Simulation summary

Task: estimate the r2SCAN, against HSE06's band edges result for H_{i} in ordered AlSb0.5P0.5 (I-42d).
Answer: donor CTL below the CB minimum 1.01 eV, deepest defect level measured from the nearest band edge 0.80 eV, acceptor CTL w.r.t. VBM 0.80 eV and formation energy of H_i⁺ at the VBM 1.03 eV

Task: estimate the a hydrogen-like model (on r2SCAN+rVV10's band mass) result for Li_{i} in GaInCu2Te2Se2 (C2) (remark: a hydrogen-like estimate).
Answer: donor CTL below the CB minimum 0.01 eV and deepest defect level measured from the nearest band edge 0.01 eV

Q: What does r2SCAN, against HSE06's band edges give for vanadium replacing Bi in BiErBa2O6 (C2/m) (remark: 4f levels left out)?
A: The donor CTL below the CB minimum is 2.47 eV.

Task: estimate the a hydrogen-like model (on r2SCAN's band mass) result for Al_{i} in pyrochlore cadmium pyrotantalate (remark: a hydrogen-like estimate).
Answer: donor CTL below the CB minimum 0.00 eV and deepest defect level measured from the nearest band edge 0.01 eV

Q: What does r2SCAN, against HSE06's band edges give for Fe_{i} in WLa6O12 (R-3)?
A: The donor CTL below the CB minimum is 1.22 eV, the acceptor CTL w.r.t. VBM is 3.35 eV and the deepest defect level measured from the nearest band edge is 2.23 eV.

Q: What does r2SCAN, against HSE06's band edges give for Fe on In's site in InAl3N4 (Cm)?
A: The donor CTL below the CB minimum is 2.62 eV, the acceptor CTL w.r.t. VBM is 3.28 eV and the deepest defect level measured from the nearest band edge is 0.89 eV.

Task: estimate the r2SCAN, against HSE06's band edges result for F_{i} in scandium(III) selenide (Fddd).
Answer: donor CTL below the CB minimum 0.97 eV, acceptor CTL w.r.t. VBM 0.49 eV and deepest defect level measured from the nearest band edge 0.49 eV

Task: estimate the a hydrogen-like model (on r2SCAN's band mass) result for Zn_{i} in LiNbO3-type zinc metastannate (remark: a hydrogen-like estimate).
Answer: donor CTL below the CB minimum 0.01 eV and deepest defect level measured from the nearest band edge 0.05 eV

Q: What does r2SCAN, against HSE06's band edges give for Ta_{W} in WYN3 (C2/c)?
A: The donor CTL below the CB minimum is 2.45 eV, the acceptor CTL w.r.t. VBM is 0.92 eV and the deepest defect level measured from the nearest band edge is 0.92 eV.

Task: estimate the r2SCAN+rVV10, against HSE06's band edges result for Rh on W's site in 2H-WS2 (P63/mmc).
Answer: donor CTL below the CB minimum 1.50 eV, acceptor CTL w.r.t. VBM 0.82 eV and deepest defect level measured from the nearest band edge 0.76 eV

Task: estimate the r2SCAN+rVV10, against HSE06's band edges result for Sb_{Si} in SiSeS (P2_1/c).
Answer: donor CTL below the CB minimum 2.50 eV, acceptor CTL w.r.t. VBM 1.70 eV and deepest defect level measured from the nearest band edge 1.70 eV

Q: What does r2SCAN+rVV10, against HSE06's band edges give for Br_{i} in In4Cu3AgTe8 (P1)?
A: The donor CTL below the CB minimum is 0.42 eV, the acceptor CTL w.r.t. VBM is 0.57 eV and the deepest defect level measured from the nearest band edge is 0.42 eV.